| Crystal | Space group | System | Theory | Remark | Result |
|---|---|---|---|---|---|
| IrAl3 | P63/mmc | - | r2SCAN-L | - | theoretical VBM–CBM gap 0.00 eV |
| Sn4Bi2P | R-3m, rhombohedral | (10-11) slab, d_slab = 3.7 Å | PBEsol | - | surface energy per unit area 0.54 J m⁻² |
| Cu3AuInSb | R3m | - | PBEsol | - | volume 16.4 Å3/atom |
| scheelite-type ScVO4 | I41/a | Sb substituting for Sc, 1 in 4 | PBEsol | - | ΔE_sub 6.27 eV |
| Zr3O2 | R-3c | (10-11) surface, 13.8 Å film | MS-PBEl | - | work function 2.75 eV |
| Cu2CdGeS3Te | Cm | (010) surface, 15.8 Å film | PBEsol | - | CBM depth below vacuum 4.55 eV |
| ZrIrCo4 | F-43m, cubic | - | optB88-vdW | - | DOS near EF (about ±0.4 eV) 1.335 states/eV per atom; electron spin polarization in an energy window around EF -55.69 %; highest spin magnetic moment among all atomic sites 1.406 Bohr magnetons |
| InMnF3 | Ama2, orthorhombic | (100) slab, d_slab = 8.1 Å | r2SCAN | not the ground state | theoretical VBM–CBM gap 2.54 eV |
| MoIrRh3Ni3 | P-4m2, tetragonal | - | PBEsol+DMFT | - | largest local d moment surviving at long times in the paramagnet 0.198 Bohr magnetons; instantaneous d-shell moment (maximum over sites) 1.795 Bohr magnetons; quasi-particle mass in units of the bare band mass 1.336 |
| HMnCl3 | P-1, triclinic | two-dimensional (2D) nanosheet, 2L | HSE06 | not the ground state | ionization energy 7.46 eV |
| CaMg2Pt9 | R-3m | neutral Pt vacancy (12-fold site), 36-atom cell, from the pure elements | PET-MAD-S 1.6 (machine-learned potential) | - | formation enthalpy 0.84 eV |
| CoNi2Sn4 | R-3m | Mn substituting for Ni, 1 in 8 | PBEsol | doubtful | net spin magnetic moment per cell 2.497 Bohr magnetons |
| Si6C5Ge | C222, orthorhombic | neutral Si vacancy (V(Si)) (3-fold site), 48-atom supercell, elemental reference states | SevenNet-0+D3(BJ) (machine-learned potential) | - | formation enthalpy 0.62 eV |
| ordered HgS0.75Se0.25 | P3m1, trigonal | substitutional Te on the Se site (Te(Se)) (site 2 of 2), 1 of 6 replaced | r2SCAN+D3(BJ) | - | ΔE_sub 0.31 eV |
| Zr3Ru2Si4 | C2/m, monoclinic | - | mBEEF | - | DOS near EF (about ±0.2 eV) 0.443 states/eV per atom |
| BaInP | P4/nmm | neutral In-on-Ba antisite, 24-atom cell, from the pure elements | HSE06 | doubtful: it includes the strain energy of another functional's geometry | formation enthalpy 3.11 eV |
| PdNiF2 | R-3m, rhombohedral | (11-20) slab, d_slab = 7.1 Å | BLYP | - | work function 3.95 eV |
| Hf2Ta2SSe7 | P3m1, trigonal | substitutional Nb on the Ta site (Nb(Ta)) (next to 3 S and 3 Se), 1 of 6 replaced | MACE-MPA-0 (machine-learned potential) | doubtful: it includes the strain energy of another functional's geometry | ΔE_sub -0.03 eV |
| Hf5Ga | Cmmm, orthorhombic | - | r2SCAN | - | DOS near EF (about ±0.2 eV) 0.969 states/eV per atom |
| K2Li2SSe | P4mm, tetragonal | substitutional As on the S site (As(S)), 1 of 4 replaced | rMS-RPBEl | doubtful: it includes the strain energy of another functional's geometry | ΔE_sub 2.81 eV |
| AuAg4 | I4/mmm | - | PBEsol | - | volume 16.7 Å3/atom |
| La2Pt3AuAl4 | P-4m2, tetragonal | neutral interstitial La (La(i)), simulation box of 40 atoms | PBEsol | - | DOS near EF (about ±0.4 eV) 0.558 states/eV per atom |
| Hf2Zr2N3 | P-1, triclinic | neutral Zr vacancy (V(Zr)), 28-atom supercell, elemental reference states | PET-MAD-S 1.6 (machine-learned potential) | - | formation enthalpy 3.37 eV |
| BiI2Br | P1, triclinic | - | HSE06+D3(BJ) | doubtful | mh* (harmonic average over directions) 0.928 m_0 |
| VFeMnGeN | Fmmm, orthorhombic | - | r2SCAN | doubtful: it includes the strain energy of another functional's geometry | formation energy -0.34 eV/atom |
| RuCuAl6 | P2/m, monoclinic | neutral Cu vacancy (V(Cu)), simulation box of 32 atoms | r2SCAN | - | DOS near EF (about ±0.4 eV) 0.405 states/eV per atom |
| Cs3CdBr5 | I4/mcm, tetragonal | substitutional Ga on the Cd site (Ga(Cd)), 1 of 4 replaced | WC | - | theoretical largest gap near EF 1.664 eV; theoretical energy gap between occupied and unoccupied states 0.280 eV |
| Sc4Rh3Cu | P4/mmm, tetragonal | neutral Cu on the Sc site (Cu(Sc)) (14-fold site), 32-atom supercell, elemental reference states | HSE06 | doubtful: it includes the strain energy of another functional's geometry | formation enthalpy 1.67 eV |
| PdPt2Al | P4/mmm, tetragonal | - | r2SCAN+rVV10 | - | DOS near EF (about ±0.4 eV) 0.661 states/eV per atom |
| SrPbHf2O6 | Amm2, orthorhombic | substitutional Bi on the Hf site (Bi(Hf)), 1 of 6 replaced | r2SCAN+rVV10 | - | net spin magnetic moment per cell 0.999 Bohr magnetons; highest spin magnetic moment among all atomic sites 0.169 Bohr magnetons |
| AgCuAl2S4 | I-42m, tetragonal | substitutional Ge on the Al site (Ge(Al)), 1 of 8 replaced | r2SCAN+rVV10 | - | ΔE_sub 3.08 eV |
| LaHfSbO6 | P312 | (11-20) surface, 10.8 Å film | TM | - | CBM depth below vacuum 3.77 eV |